r2SCAN meta-GGA predicts that an O atom (bonded to 1 In and 3 Zn; 3.90 Å from the defect) at interstitial H (charge +1; as a hydroxyl; nearest metals Zn at 2.5 Å, Zn at 2.5 Å, In at 2.7 Å, In at 2.7 Å and In at 2.7 Å) in amorphous InGaZnO_x (In/Ga/Zn molar ratio 1/1/2) (remark: not checked against measurements; a learned potential made the glass; includes a lasting rearrangement of the glass; without the cell's charged background, about 0.2 eV higher per unit of positive charge; with the core hole its sign may differ) has an initial-state O 1s binding-energy shift (relative to its element's mean in the defect-free film) of -0.29 eV and an initial-state O 1s binding-energy shift (relative to the same atom without the defect) of 0.08 eV.
transition-state theory on RPBE//r2SCAN+rVV10 predicts that the reaction O-SiMe(OMe)2* + O3 → O-Si(OMe)2(OOOMe)* (oxidant's insertion; following O-H* + SiMe(OMe)3 → O-SiMe(OMe)2* + MeOH; the grafted Si is bonded to one O of the surface) on alpha-cristobalite SiO2 (101) surface, single silanol coverage 4.9 /nm² (1.63 nm² cell) (remark: not checked against measurements; a spin crossing wasn't calculated; one determinant describes ozone poorly; other bonds change too) has a log10 of the rate of crossing the barrier in s⁻¹ (from the gas at 1 Torr, per free site, 100 °C) of -17.9, a log10 of the rate of crossing the barrier in s⁻¹ (from the gas at 1 Torr, per free site, 200 °C) of -13.8, a log10 of the rate of crossing the barrier in s⁻¹ (from the gas at 1 Torr, per free site, 300 °C) of -11.1 and a log10 of the rate of crossing the barrier in s⁻¹ (from the gas at 1 Torr, per free site, 400 °C) of -9.2.
r2SCAN meta-GGA gives an O atom (bonded to 2 In and 2 Zn; 3.22 Å from the defect) at an O vacancy with one H 3.4 Å away (charge -1; as H on metal; the missing O was bonded to 1 Ga and 2 Zn; the metals nearest to the vacant site are Zn at 1.6 Å, Zn at 1.7 Å, Zn at 2.1 Å, Zn at 2.2 Å and Zn at 3.3 Å) in amorphous InGaZnO_x (In/Ga/Zn molar ratio 1/1/4) (remark: such values missed their lab check; a learned potential made the glass; it may ionize in a larger cell; metals trap two of the electrons, and in HSE06 such forms are almost never as stable as charge +1; includes a lasting rearrangement of the glass) a quadrupole coupling C_Q of ¹⁷O of -3.22 MHz and a field-gradient asymmetry η of 0.16.
LAK on r2SCAN geometries predicts that an O atom (bonded to 3 In; 3.09 Å from the defect) at interstitial H (charge -1; as H on metal; nearest metals In at 1.9 Å, In at 1.9 Å, In at 2.3 Å, In at 3.0 Å and Zn at 3.6 Å) in a-In-Zn-O (cation ratio In:Zn = 5:1) (remark: such values missed their lab check; a learned potential made the glass; usually not the lowest form at this charge) has a quadrupole coupling C_Q of ¹⁷O of 5.36 MHz.
r2SCAN+rVV10 gives a polar Pca2_1 Hf0.5Zr0.5O2(001) slab between the Ta faces of two TaN(111) electrodes shorted together (8 cation planes thick, ordered alloy, rock-salt TaN strained to fit the film, abrupt single-domain model, polarization counted from cubic fluorite, with 1/2 O removed and 1/2 N added for each outermost cation at its top interface, polarized toward the top interface, planes counted from the interface that the polarization points away from) (remark: not checked against measurements; an electrode reconstructed) a density of states at the Fermi level in cation plane 7 of 0.077 per eV per cation and a density of states at the Fermi level in cation plane 8 of 0.32 per eV per cation.
r2SCAN on r2SCAN+rVV10 geometries gives the reaction P=O + HCl → P(Cl)-OH of one molecule with one P=O bond in phosphosilicate glass with one P to eight Si (modelled as Si32P4O74) (at one 1.45 Å bond picked for a low transition state, with the attacked P bonded to 4 O, and the double bond's O to 1 P) (remark: the same calculation in r2SCAN+rVV10 missed its lab check on reaction energies; the glass is a bond-switching model) a reaction energy (from the free gas and the empty glass, negative if favourable) of 0.97 eV.
DFT (PBEsol) predicts that the band of the symmetric Ru-C stretch of CH bonded to two C and Ru (one mode per cell) at the reacting site after the step O-H* + RuCp2 → O-Ru(C5H5)* + CpH on hydroxylated monoclinic HfO2(-111), with 2.3 terminal OH and 2.3 bridging OH per nm² (1.3 nm² cell) (remark: the product may have lower forms) has a mean length of the stretching bonds of 2.127 Å.
r2SCAN+rVV10 gives a P4mm PbZr0.5Ti0.5O3(001) slab between two SrO-terminated SrVO3(001) electrodes held at the same potential (17 cation planes thick, ending in (Zr,Ti)O2, ordered alloy, cubic perovskite SrVO3 strained to fit the film, abrupt single-domain model) (remark: this method missed its lab check; sensitive to spin; carriers spilled into the film in r2SCAN+rVV10, so barriers and fields reflect a pinned band edge, not the interface; includes any change in the interface's bonding) a change in the electron barrier on polarization switching (pointing away from the electrode minus toward it) of 1.98 eV and an effective screening length of 0.135 Å.